crystal  symmetry  case  functional  remark  MLIP energy of adjacent coadsorbed CH4 fragments (MLIP-relaxed structures) [eV]
orthorhombic AlMnZr (100)  Amm2  -  PET-MAD, on structures that it relaxed and DFT didn't  on the MnAl2 side of (100), C next to Al and Mn, H to Mn and Zr  -0.57
InCr4Se8  F-43m  (100) surface  PET-MAD, on structures that it relaxed and DFT didn't  on (100), nearest to Cr  1.92